{"formula": "bare Mo(110)", "case": "surface Mo atom (bonded to 10 Mo, and to N of the adsorbate; 0.1 Å above the adsorbate-free surface's top heavy atom) beside intact adsorbed HNEt2, coverage 0.89 per nm²", "xc": "r²SCAN+rVV10", "shortest Mo–Mo bond length [angstrom]": 2.71, "length of the longest molybdenum–molybdenum bond [angstrom]": 3.17, "d(Mo–N_ads) [angstrom]": 2.33}